Computed values

r2SCAN meta-GGA gives V₃GaN (space group No. 63) a V 3d orbital occupancy per atom of 3.8, an EF-referenced center of mass of the occupied V 3d partial DOS of -2.14 eV, a Ga 4s orbital occupancy per atom of 1.2, an EF-referenced center of mass of the occupied Ga 4s partial DOS of -7.35 eV, a Ga 4p orbital occupancy per atom of 2.6 and an EF-referenced center of mass of the occupied Ga 4p partial DOS of -3.07 eV.
r2SCAN+rVV10 predicts that K₃ScNp₂Te₆ (space group No. 12) has a K 3p orbital occupancy per atom of 6.0, a centroid of the occupied K 3p PDOS (E_VBM = 0) of -14.27 eV, a Sc 3d orbital occupancy per atom of 1.6, a centroid of the occupied Sc 3d PDOS (E_VBM = 0) of -2.25 eV, a Np 6d orbital occupancy per atom of 2.0 and a Np 5f orbital occupancy per atom of 4.2.
r2SCAN meta-GGA predicts that Nb₂V₃Ga (space group No. 194) has an ε2 at 3 eV excluding the intraband (Drude) term of 19 and an ε2 at 5 eV excluding the intraband (Drude) term of 12.
r2SCAN meta-GGA gives Y₂Pd₃Ge₄ (space group No. 64) an absorption cross section per unit volume of a small sphere in water from 400 to 700 nm of 18 μm²/μm³ and an absorption cross section per unit volume of a small sphere in water from 700 to 1350 nm of 4.9 μm²/μm³.
r2SCAN+rVV10 predicts that CsAuPSe₂S (space group No. 12) has a main component Vzz of the EFG tensor at Cs of 4.05 ×10²¹ V/m², a ηQ(Cs) of 0.04, an unsigned quadrupole coupling constant (QCC) of Cs of 0.336 MHz, a maximum cesium nuclear quadrupole resonance (NQR) frequency of 0.072 MHz, a main component Vzz of the EFG tensor at P of -2.15 ×10²¹ V/m² and a ηQ(P) of 0.31.
r2SCAN meta-GGA gives KCuPaS₃ (space group No. 63) an electron effective mass for density of states calculations of 8.8 m0, an effective density of states in the conduction band at 300 K of 6.5e+20 cm^-3, a ΔE to next CB (same spin) of 0.00 eV, an effective mass of holes of 45 m0, a hole density-of-states effective mass of 24 m0 and an effective density of states in the valence band at 300 K of 2.9e+21 cm^-3.
r2SCAN meta-GGA predicts that MgPd₉Sb₂ (space group No. 123) has a Re(ε) at 633 nm of -4.4 and an ε″(633 nm) of 32.
r2SCAN meta-GGA gives Sr3YAl8 (space group R3m) a main component Vzz of the EFG tensor at Y of 0.45 ×10²¹ V/m² and a ηQ(Y) of 0.00.